Calculated properties

We ran r2SCAN meta-GGA on Y3Co2Sn4 (C2/m) and found that its DOS at EF is 0.46 per eV per atom.
When Ca2BiO4 (Pbam) is calculated with r2SCAN meta-GGA, the mean Ca Bader volume is 12.1 Å^3, the mean Bi Bader volume is 15.4 Å^3 and the mean O Bader volume is 15.1 Å^3.
We ran r2SCAN meta-GGA on tetragonal MnNi2Si (#123) and found that its magnitude of CQ(Mn) is 34.3 MHz, its frequency of the uppermost Mn NQR line is 10.3 MHz, its Vzz(Si) is 1.33 ×10²¹ V/m² and its Si quadrupolar asymmetry parameter ηQ is 0.51.
When K2ZnSn (Cmcm) is calculated with r2SCAN meta-GGA, the mean K Bader volume is 26.0 Å^3, the mean Zn Bader volume is 33.6 Å^3 and the mean Sn Bader volume is 56.2 Å^3.
We ran r2SCAN+rVV10 on monoclinic CaSrSb2As2 (#6) and found that its worst-axis ρ0λ is 120 ×10⁻¹⁶ Ω m².
When orthorhombic LaBa2GeS5 (#36) is calculated with r2SCAN+rVV10, the occupied Ge 4s band center relative to the Fermi level is -9.04 eV, the number of 4p electrons per germanium atom in filled states is 2.1, the number of 3p electrons per sulfur atom in filled states is 4.9 and the occupied S 3p band center relative to the Fermi level is -3.09 eV.
When cubic CrBi12O20 (#197) is calculated with r2SCAN+U, the valence band edge splitting ΔEv between spin channels is 1.26 eV and the absolute difference between majority- and minority-spin CBM energies is 0.04 eV.
When SrCeMoN4 (P21/m) is calculated with r2SCAN meta-GGA, the closest Mo–N contact distance is 1.80 Å, the closest Ce–N contact distance is 2.32 Å and the closest Sr–N contact distance is 2.55 Å.